Simulation summary

A surface Pd atom (bonded to 9 Pd, and to Cl of the adsorbate; level with the adsorbate-free surface's top heavy atom; one of 2 alike) beside intact adsorbed MoO2Cl2 on clean Pd(111) surface (coverage 0.95 × 10¹⁴ cm⁻²) was studied in PBEsol ΔSCF on r²SCAN+rVV10 geometries (remark: its lab check passed, but had no case like this; at best metastable, as a reacted form is lower), where its Pd 3d5/2 core-level binding energy (CLBE, Fermi-level reference, aligned to one measured peak) equals 335.17 eV and its ΔBE(Pd 3d5/2) vs. the substrate peak equals 0.09 eV.